Calculated properties

| Formula | Symmetry | Case | Theory | Strain energy per atom [meV per atom] | Average of the two in-plane principal stresses (tension taken as positive) [GPa] |
|---|---|---|---|---|---|
| tetragonal K2SrSnS4 | I-42m | under biaxial strain of -4.5% in the (001) plane, other dimensions fixed | r²SCAN | 21.86 | -3.258 |